Computed values

CH3CH2CHC adsorbed on the Ir(111) surface; rev-vdW-DF2; nearest surface Ir distance from adsorbate C 2.00 Å; max. C-C bond length (adsorbate) 1.52 Å